originally pristine wurtzite-type ZnO(10-10) surface carrying 6.0 H adatoms per nm², 1.34 nm² cell by r2SCAN+rVV10 (remark: from a provisional projection) -> avg. ICOHP (O–Zn back bonds, intact), before modification, surface O binding 1 added H -2.56 eV, avg. ICOHP (O–Zn back bonds, intact), after modification, surface O bound to 1 added H -1.57 eV